TaSiI₄Cl₄ (Pm, monoclinic); r²SCAN+rVV10; net magnetic moment μ: 0.00 Bohr magnetons per atom
Ni₂BeSi₂P (R3m, rhombohedral); r²SCAN; net magnetic moment μ: 0.00 Bohr magnetons per atom
Li₇N₂Cl (R3m, rhombohedral); r²SCANh; net magnetic moment μ: 0.00 Bohr magnetons per atom
NaLiCl₂ (Fd-3m, cubic); GGA-PBE; net magnetic moment μ: 0.00 Bohr magnetons per atom
NaY(CO₃)₂ (I222, orthorhombic); r²SCAN; net magnetic moment μ: 0.00 Bohr magnetons per atom
Mo₃HSI₃ (C2/m, monoclinic); r²SCAN; net magnetic moment μ: 0.00 Bohr magnetons per atom
PbSnO₃ (R3c, rhombohedral); r²SCAN; net magnetic moment μ: 0.00 Bohr magnetons per atom
Ni₂ScRuO₆ (R3, rhombohedral); r²SCAN+U (remark: the magnetic order is undecided); net magnetic moment μ: 0.10 Bohr magnetons per atom
MnWF₆ (R-3, rhombohedral); r²SCAN; net magnetic moment μ: 0.38 Bohr magnetons per atom
NaMn₂FeO₆ (Cm, monoclinic); GGA-PBE; net magnetic moment μ: 0.30 Bohr magnetons per atom
BaSrFe₄O₈ (Cmc2₁, orthorhombic); r²SCAN; net magnetic moment μ: 0.00 Bohr magnetons per atom
RhSn4 (I41/acd); r²SCAN; net magnetic moment μ: 0.00 Bohr magnetons per atom
SrCoSi₂O₆ (C2/c, monoclinic); GGA-PBEsol; net magnetic moment μ: 0.00 Bohr magnetons per atom
NaCoIO₆ (P312, trigonal); r²SCAN+U (remark: the magnetic order is undecided); net magnetic moment μ: 0.11 Bohr magnetons per atom
EuSnP (P4/nmm, tetragonal); r²SCAN; net magnetic moment μ: 2.24 Bohr magnetons per atom
Mg(O2)2 (I41/a); r²SCAN (remark: the magnetic order is undecided); net magnetic moment μ: 0.00 Bohr magnetons per atom
SmMnSi (P4/nmm, tetragonal); r²SCAN (remark: 4f moments left out); net magnetic moment μ: 0.00 Bohr magnetons per atom
LiGeN (R-3m, rhombohedral); r²SCAN+rVV10; net magnetic moment μ: 0.00 Bohr magnetons per atom
LiInGeSe4 (I-4); r²SCAN+rVV10; net magnetic moment μ: 0.00 Bohr magnetons per atom
RbBiO₂ (C2/c, monoclinic); r²SCAN+U; net magnetic moment μ: 0.00 Bohr magnetons per atom
Na4SrAs2 (R-3m); r²SCAN+rVV10; net magnetic moment μ: 0.00 Bohr magnetons per atom
Ba₂Fe₂O₅ (Pbam, orthorhombic); r²SCAN; net magnetic moment μ: 0.00 Bohr magnetons per atom
ZnGeAs₂ (Pm, monoclinic); rev-vdW-DF2; net magnetic moment μ: 0.00 Bohr magnetons per atom
C₂S₄F₂ (P-1, triclinic); PBE+D3; net magnetic moment μ: 0.00 Bohr magnetons per atom